DFT results

triclinic CaPd2O2(SeO4) (space group P-1) was studied in DFT (r2SCAN), where its mass per unit volume equals 5.11 g/cm3, its energy above the lowest-energy combination of other phases equals 147 meV per atom and its cohesive energy (E_coh) equals 4.16 eV atom⁻¹.

tetragonal PtSe (platinum selenide) (space group P42/mmc) was studied in r²SCAN+rVV10, where its mass per unit volume equals 10.66 g/cm3 and its cohesive energy (E_coh) equals 4.75 eV atom⁻¹.

monoclinic Cu3Zn2O5 (copper zinc oxide) (space group P2) was studied in DFT (r2SCAN), where its mass per unit volume equals 5.93 g/cm3, its energy above the lowest-energy combination of other phases equals 33 meV per atom and its cohesive energy (E_coh) equals 3.97 eV atom⁻¹.

monoclinic intermetallic Mn6CoIr2 (space group C2/m) was studied in DFT (r2SCAN), where its mass per unit volume equals 10.58 g/cm3, its energy above the lowest-energy combination of other phases equals 46 meV per atom, its cohesive energy (E_coh) equals 4.56 eV atom⁻¹ and its density of states at the Fermi energy equals 0.29 per eV per atom.

Within DFT (r2SCAN), Cu3NbO4 (space group P1) is found to have a mass per unit volume of 5.46 g/cm3, an energy above the lowest-energy combination of other phases of 160 meV per atom and a cohesive energy (E_coh) of 5.08 eV atom⁻¹.

triclinic WAl2As4 (tungsten aluminum arsenide) (space group P1) was studied in r²SCAN+rVV10, where its mass per unit volume equals 6.14 g/cm3, its energy above the lowest-energy combination of other phases equals 105 meV per atom, its cohesive energy (E_coh) equals 4.30 eV atom⁻¹ and its density of states at the Fermi energy equals 0.11 per eV per atom.

trigonal BiPa2S6 (bismuth protactinium sulfide) (space group P-3) was studied in r²SCAN+rVV10, where its mass per unit volume equals 7.46 g/cm3, its energy above the lowest-energy combination of other phases equals -20 meV per atom and its cohesive energy (E_coh) equals 5.30 eV atom⁻¹.

As measured, BaSe (B1, Fm-3m) has a density of 5.02 g/cm³. As measured, BaSe (Fm-3m) has a cohesive energy of 800 kJ/mol (heats of formation). orthorhombic BaSe (barium selenide) (space group Cmcm) was studied in r²SCAN+rVV10, where its mass per unit volume equals 5.61 g/cm3, its energy above the lowest-energy combination of other phases equals 150 meV per atom and its cohesive energy (E_coh) equals 4.71 eV atom⁻¹.

LaBiO2 (space group P-1) was studied in r²SCAN+rVV10, where its mass per unit volume equals 7.89 g/cm3, its energy above the lowest-energy combination of other phases equals 49 meV per atom, its cohesive energy (E_coh) equals 5.70 eV atom⁻¹ and its density of states at the Fermi energy equals 0.14 per eV per atom.

monoclinic intermetallic TiMo4Ga2 (space group P2/m) (treated as non-magnetic) was studied in DFT (r2SCAN), where its mass per unit volume equals 8.92 g/cm3, its cohesive energy (E_coh) equals 4.92 eV atom⁻¹ and its density of states at the Fermi energy equals 0.601 per eV per atom.

TeO2F2 (space group I41md) was studied in DFT (r2SCAN), where its mass per unit volume equals 5.39 g/cm3, its energy above the lowest-energy combination of other phases equals 9 meV per atom and its cohesive energy (E_coh) equals 3.45 eV atom⁻¹.

Within r²SCAN+rVV10, 1T-VS2 (space group P-3m1) is found to have a mass per unit volume of 3.62 g/cm3, a cohesive energy (E_coh) of 4.73 eV atom⁻¹ and a density of states at the Fermi energy of 0.152 per eV per atom.

monoclinic ordered W0.5Mo1.5N3 (space group C2/m) was studied in DFT (r2SCAN), where its mass per unit volume equals 8.56 g/cm3, its energy above the lowest-energy combination of other phases equals 133 meV per atom, its cohesive energy (E_coh) equals 5.76 eV atom⁻¹ and its density of states at the Fermi energy equals 0.03 per eV per atom.

orthorhombic InZr2TiN5 (indium zirconium titanium nitride) (space group Cmc21) was studied in DFT (r2SCAN), where its mass per unit volume equals 6.53 g/cm3, its energy above the lowest-energy combination of other phases equals 123 meV per atom and its cohesive energy (E_coh) equals 5.99 eV atom⁻¹.

Within r²SCAN+rVV10, Y2Zr2O2N2I3F (space group C2/m) is found to have a mass per unit volume of 5.34 g/cm3, an energy above the lowest-energy combination of other phases of 29 meV per atom and a cohesive energy (E_coh) of 6.07 eV atom⁻¹.

orthorhombic CaCu4O3 (calcium copper oxide) (space group Pmmm) was studied in DFT (r2SCAN), where its mass per unit volume equals 6.09 g/cm3, its energy above the lowest-energy combination of other phases equals 93 meV per atom, its cohesive energy (E_coh) equals 4.38 eV atom⁻¹ and its density of states at the Fermi energy equals 0.12 per eV per atom.